{"formula": "Ru2CoAl3", "sg": "#164", "case": "(10-10) face, 10.8 Å film", "xc": "r2SCAN", "vacuum work function [eV]": 4.52}
{"formula": "V7Co", "sg": "#139", "case": "(100) face, 4.1 Å film", "xc": "HSE12s", "vacuum work function [eV]": 4.66}
{"formula": "Hf2Mo2C3", "sg": "#12", "case": "(001) face, 15.6 Å film", "xc": "HSE12s", "vacuum work function [eV]": 3.92}
{"formula": "SrAgIn2", "sg": "#166", "case": "(11-20) face, 9.3 Å film", "xc": "PBEsol", "vacuum work function [eV]": 3.77}
{"formula": "CaAgCuSi2", "sg": "I-4m2", "case": "(100) surface, 6.2 Å film", "xc": "r2SCAN", "vacuum work function [eV]": 4.05}
{"formula": "AgIn4", "sg": "#139", "case": "(110) face, 4.6 Å film", "xc": "PBEsol", "vacuum work function [eV]": 4.14}
{"formula": "ThCuAsO", "sg": "#129", "case": "(100) face, 7.9 Å film", "xc": "SG4", "vacuum work function [eV]": 3.06}
{"formula": "Sc5ZrP6", "sg": "C2/m", "case": "(010) surface, 16.7 Å film", "xc": "PBEsol", "vacuum work function [eV]": 3.98}
{"formula": "BaPd2Ga", "sg": "Pmmn", "case": "(010) surface, 13.9 Å film", "xc": "optPBE-vdW", "vacuum work function [eV]": 3.71}
{"formula": "Y4ZnGa3", "sg": "#44", "case": "(100) face, 7.9 Å film", "xc": "PBEsol", "vacuum work function [eV]": 3.16}
{"formula": "Zr3TaSe8", "case": "neutral Zr-site vacancy (site 2 of 2) in a sheet, 36-atom cell", "xc": "HSE06", "vacuum work function [eV]": 6.12}
{"formula": "LaScSe2", "sg": "R-3m", "case": "(11-20) surface, 7.9 Å film", "xc": "PBEsol", "vacuum work function [eV]": 2.85}
{"formula": "ordered GeS0.25Se0.75", "case": "B-for-Ge substitution (site 3 of 4) in a sheet, 1 in 16", "xc": "PBEsol", "vacuum work function [eV]": 3.70}
{"formula": "Pd5Au2Zn2", "sg": "#12", "case": "(010) face, 6.0 Å film", "xc": "r2SCAN", "vacuum work function [eV]": 4.86}
{"formula": "Sc3Rh", "sg": "#62", "case": "(010) face, 12.6 Å film", "xc": "HSE12s", "vacuum work function [eV]": 3.01}
{"formula": "WCo5Pt6", "sg": "#65", "case": "(010) face, 17.0 Å film", "xc": "r2SCAN", "vacuum work function [eV]": 4.82}